Simulation summary

compound; space group; system; method; remark; result
amorphous GeS2; -; reaction Ge-S + HBr → Ge-Br + H-S of one molecule with one Ge-S bond, at one 2.21 Å bond picked as typical, with the attacked Ge bonded to 4 S, and the leaving S to 2 Ge at an angle of 98° to the bond; r2SCAN on r2SCAN+rVV10 geometries; "barely checked against measurements; a learned potential made the glass; probably about 0.2 eV too low, to judge by coupled cluster on molecules; leaves out any barrier to the bond's final parting"; "TS energy (relative to the isolated molecule and bare glass) 1.42 eV; activation energy relative to the molecule's lowest-energy state next to the bond 0.69 eV"
wurtzite GaN; P63mc; interstitial F next to interstitial F, charge -1, Cs symmetry, local vibrational mode: the 2nd highest of 4 found about its light atoms, shared by the defect's F and F, in a phonon gap; r²SCAN; -; "E_kin(atom)/E_kin(mode) for the defect F closer to its nearest Ga 0.37; fraction of the mode's kinetic energy on the defect F atom that is farther from its nearest Ga 0.31; fractional contribution to the mode kinetic energy from a Ga neighbour 1.92 Å away from the F of the defect 0.08; squared amplitude of the normalized mass-weighted eigenvector on a N atom close to the defect 0.07; fraction of the mode's kinetic energy on one N atom 2.29 Å from the defect F atom 0.02; angle of the mode eigenvector to the c axis at the defect fluorine atom lying closer to its nearest gallium neighbour 58 °"
OH/H-terminated GaAs(110) (one OH on each surface Ga, one H on each surface As); -; "band of the Ga-O stretch of O bonded to Ga and Si (mixed with the Si-O stretch of O bonded to Ga and Si; one mode per cell) at the reacting site after the step O-H* + SiMe3(NMe2) → O-SiMe3* + HNMe2, A_cell = 1.4 nm²"; rev-vdW-DF2; "not checked against measurements; the product may have lower forms"; infrared band strength per cell for out-of-plane polarisation 0.2 km/mol
a-InZnO (In:Zn = 1:2); -; Zn atom (bonded to 4 O at 1.98 to 2.04 Å) (the lower in coupling of 2 such), quenched sample no. 7, free of defects; LAK on r2SCAN geometries; "such values missed their lab check; a learned potential made the glass"; ⁶⁷Zn quadrupole coupling constant (C_Q) -14.4 MHz
(001)-oriented polar orthorhombic ZrO2 (space group Pca2_1) between short-circuited titanium-terminated TiN(111) electrodes; -; 8 cation planes thick, rock-salt TiN strained to fit the film, abrupt single-domain model, polarization counted from cubic fluorite, with 1/2 O removed and 1/2 F added for each outermost cation at its top interface, polarized away from the top interface; r2SCAN+rVV10; "the same calculation in HSE06 missed its lab check; a band edge is near the Fermi level in r2SCAN+rVV10, so carriers may spill into the film; electrons in the film probably pin an interface's barrier"; "Schottky barrier for electrons ΦBn (P away from the contact) 0.77 eV; φBn at the interface where P points from the film into the electrode 0.24 eV; hole barrier Φh at the interface with negative bound polarization charge 3.67 eV; Φp (P pointing toward the interface) 4.19 eV"
H2O2/HF oxidation of the Ge-Ge bond in GeH2(OH)-GeH3, a cluster model of germanium, in water; -; 1 mol dm⁻³ preassociated etchant, 3 further water molecules treated explicitly, oxidation in more than one elementary step; ωB97M-V/SMD//B3LYP-D4; this method missed its lab check; "ΔGRC relative to isolated reactants (T = 25 °C) 16.7 kJ mol⁻¹; free energy of the adduct intermediate relative to the isolated reactants at 25 °C 22.2 kJ mol⁻¹; Gibbs energy ΔG of the post-reactive complex relative to the reactants at infinite separation (25 °C) -362.8 kJ mol⁻¹"
transfer of one hydrogen atom from HCOOH* to the surface, leaving COOH*, on Rh(111) initially covered with 1.9 EtCp groups/nm²; -; lateral cell area: 1.57 nm²; rev-vdW-DF2; "this method missed its lab check on clean surfaces' barriers; the clean surface's cell may differ in width; the clean surface's value is doubtful"; transition-state energy relative to that on the clean surface, both referenced to the gas phase 0.09 eV
adsorbed NiCl2 on Al-terminated Ni2Al3(10-11); -; -; r2SCAN+rVV10//rev-vdW-DF2; the same calculation in rev-vdW-DF2 missed its lab check on binding energies; "Gibbs free energy change on adsorption (harmonic) at 200 °C and 10 Pa -4.08 eV; Gibbs free energy change on adsorption (harmonic) at 300 °C and 10 Pa -3.82 eV; Gibbs free energy change on adsorption (harmonic) at 400 °C and 10 Pa -3.56 eV"
the reaction Al(CH3)Cl2* → AlCl2* + CH3* on Al/Cu-terminated η2-CuAl(001) (axes b < c < a); -; -; RPBE//rev-vdW-DF2; -; "Ea from the adsorbed reactant 0.69 eV; TS energy vs. gas-phase reactant -0.56 eV"
H diffusion along the Σ7 (321)[-111] symmetric tilt grain boundary in bcc Mo; -; -; RPBE; the same calculation in r2SCAN missed its lab check; "Em of interstitial H along [-111] 0.17 eV; Em of interstitial H along [1-45] 0.94 eV"
clean (0001) surface of ruthenium; -; gain peak (mostly the scissor of NH2 bonded to two Ru) in the infrared difference spectrum (after less before, reacting groups only, field normal to the surface, 20 cm-1 line width) of the step N2H4 → NH2* + NH2* (N2H4 dissociates at its N-N bond), A_cell = 1.0 nm²; r2SCAN+rVV10; "such values missed their lab check in r2SCAN+rVV10; the product may have lower forms"; harmonic vibrational wavenumber ν̃ 1545 1/cm
interstitial O near the interface of amorphous Al2O3 on amorphous In3GaZn2O8; -; 2.6 Å into the amorphous In3GaZn2O8 from interface 2, bonded to 1 O + 1 Zn at charge +1, bonded to 1 Ga + 1 In + 1 Zn at charge -2; r²SCAN; "one site in one model; shallow levels aren't counted; its depth differs with its charge"; "stable charge state at the a-In3GaZn2O8 VBM 1 e; stable charge state at the CBM of amorphous In3GaZn2O8 -2 e"